Computed values

C20H20S2 (space group P-1), at 2 GPa
functional: DFT-LDA
remark: doubtful
hole effective mass m_h* harmonically averaged over directions: 2.502 m_e

Ba2FeCu3Ga10 intermetallic (space group Cm), at 2.5 GPa
functional: DFT (PBEsol)
density of states within about 0.4 eV of the Fermi energy: 0.382 states/eV per atom

InGa4N2As3 (space group R3m), -2.4% uniaxial strain along [11-20]
functional: DFT (PBEsol)
strain averaged over the two transverse directions: 0.820 %

CoPtCuAl3 (space group Cmmm)
functional: PET-OMat-S (machine-learned potential)
min. optical phonon freq. at Γ (imag. as negative): 50.82 cm⁻¹